Simulation summary

formula  symmetry  system  method  mean distance to the nearest neighbour [Å]  distance between the film's outermost nuclei [Å]  shortest distance between two atoms [Å]
CGe2Pb  P-6m2, no. 187  (11-20) face, thickness t = 7.9 Å  GGA-PBE  2.126  7.537  1.908
Mo2Ta  Fmmm, no. 69  (110) face, thickness t = 6.6 Å  GGA-PBE  2.632  5.071  2.586